Computed values

We ran DFT-r2SCAN on CoRh2Te4 in #227 and found that its D_calc is 7.73 g/cc, its energy relative to competing phases is 70 meV atom⁻¹ and its crystal binding energy relative to isolated atoms is 3.85 eV atom⁻¹.

We ran r2SCAN+rVV10 on PtCu2P2 in #1 and found that its D_calc is 9.13 g/cc, its energy relative to competing phases is 81 meV atom⁻¹, its crystal binding energy relative to isolated atoms is 4.69 eV atom⁻¹ and its electronic DOS g(EF) is 0.16 per eV per atom.

We ran DFT-PBEsol on ScTiCo2Be18Si4 in #140 and found that its D_calc is 3.24 g/cc, its energy relative to competing phases is 59 meV atom⁻¹ and its electronic DOS g(EF) is 0.22 per eV per atom.

We ran r2SCAN+rVV10 on TaPtTe3 in P21/c and found that its D_calc is 9.75 g/cc, its energy relative to competing phases is 35 meV atom⁻¹, its crystal binding energy relative to isolated atoms is 4.83 eV atom⁻¹ and its electronic DOS g(EF) is 0.27 per eV per atom.

We ran r2SCAN+rVV10 on FeSe in #119 and found that its D_calc is 5.08 g/cc and its crystal binding energy relative to isolated atoms is 4.07 eV atom⁻¹. In the lab, FeSe (P4/nmm) shows a density of 6.7 g/cm³ (300 K) and a cohesive energy of 707 kJ/mol (heats of formation).

We ran DFT-r2SCAN on Mn3Co2Ge5 in #156 and found that its D_calc is 6.60 g/cc, its energy relative to competing phases is 71 meV atom⁻¹, its crystal binding energy relative to isolated atoms is 3.96 eV atom⁻¹ and its electronic DOS g(EF) is 0.29 per eV per atom.

When MnRuAs in #189 is calculated with DFT-r2SCAN, the D_calc is 8.66 g/cc, the energy relative to competing phases is -83 meV atom⁻¹, the crystal binding energy relative to isolated atoms is 4.52 eV atom⁻¹ and the electronic DOS g(EF) is 0.20 per eV per atom.

When LiFeAs in #129 is calculated with DFT-PBEsol, the D_calc is 5.41 g/cc and the electronic DOS g(EF) is 0.24 per eV per atom.

When TaVMn4 in #216 is calculated with DFT-r2SCAN, the D_calc is 9.24 g/cc, the crystal binding energy relative to isolated atoms is 4.23 eV atom⁻¹ and the electronic DOS g(EF) is 0.66 per eV per atom.

When MgNiGe3As4 in #2 is calculated with r2SCAN+rVV10, the D_calc is 5.22 g/cc, the energy relative to competing phases is 89 meV atom⁻¹, the crystal binding energy relative to isolated atoms is 3.63 eV atom⁻¹ and the electronic DOS g(EF) is 0.16 per eV per atom.

When FeSb3O6 in P21/c is calculated with r2SCAN+U+rVV10, the D_calc is 5.77 g/cc and the energy relative to competing phases is 9 meV atom⁻¹.

When AuAl in P21/m is calculated with DFT-PBEsol, the D_calc is 11.02 g/cc, the energy relative to competing phases is -15 meV atom⁻¹ and the electronic DOS g(EF) is 0.23 per eV per atom. Experimentally, it has a density of 10.7 g/cm³ (monoclinic B31).

We ran DFT-r2SCAN on TbTiTaN4 in #62 and found that its D_calc is 9.14 g/cc and its energy relative to competing phases is -1 meV atom⁻¹.

We ran r2SCAN+rVV10 on NaZnBi in #129 and found that its D_calc is 6.51 g/cc, its energy relative to competing phases is 12 meV atom⁻¹, its crystal binding energy relative to isolated atoms is 2.05 eV atom⁻¹ and its electronic DOS g(EF) is 0.11 per eV per atom.

When Ru2P2Se in #60 is calculated with r2SCAN+rVV10, the D_calc is 7.24 g/cc, the energy relative to competing phases is 265 meV atom⁻¹, the crystal binding energy relative to isolated atoms is 5.05 eV atom⁻¹ and the electronic DOS g(EF) is 0.07 per eV per atom.

When Lu2Fe3Ru in #194 is calculated with DFT-PBEsol, the D_calc is 11.49 g/cc and the electronic DOS g(EF) is 0.88 per eV per atom.

We ran r2SCAN+U on Li5Ni2Sc2RuO10 in #5 and found that its D_calc is 4.52 g/cc.

When Mn2Pt in #139 is calculated with DFT-r2SCAN, the D_calc is 11.31 g/cc, the energy relative to competing phases is 43 meV atom⁻¹, the crystal binding energy relative to isolated atoms is 4.58 eV atom⁻¹ and the electronic DOS g(EF) is 0.62 per eV per atom.

When Zn2HfO4 in #7 is calculated with DFT-r2SCAN, the D_calc is 7.74 g/cc, the energy relative to competing phases is 37 meV atom⁻¹ and the crystal binding energy relative to isolated atoms is 5.48 eV atom⁻¹.

When Mn4Fe3 in #139 is calculated with DFT-r2SCAN, the D_calc is 7.11 g/cc, the energy relative to competing phases is 36 meV atom⁻¹, the crystal binding energy relative to isolated atoms is 3.81 eV atom⁻¹ and the electronic DOS g(EF) is 0.71 per eV per atom.

We ran r2SCAN+rVV10 on NbCo2CdP3 in Pm and found that its D_calc is 6.93 g/cc, its energy relative to competing phases is 58 meV atom⁻¹, its crystal binding energy relative to isolated atoms is 4.67 eV atom⁻¹ and its electronic DOS g(EF) is 0.39 per eV per atom.

We ran DFT-r2SCAN on Ti5Ge3 in #193 and found that its D_calc is 5.92 g/cc, its crystal binding energy relative to isolated atoms is 5.13 eV atom⁻¹ and its electronic DOS g(EF) is 0.551 per eV per atom.

When Pt3Zn5Sn2 in #194 is calculated with DFT-r2SCAN, the D_calc is 10.68 g/cc, the energy relative to competing phases is 51 meV atom⁻¹, the crystal binding energy relative to isolated atoms is 3.52 eV atom⁻¹ and the electronic DOS g(EF) is 0.31 per eV per atom.

We ran DFT-r2SCAN on AlGe3N5 in #12 and found that its D_calc is 4.86 g/cc, its energy relative to competing phases is 42 meV atom⁻¹ and its crystal binding energy relative to isolated atoms is 4.80 eV atom⁻¹.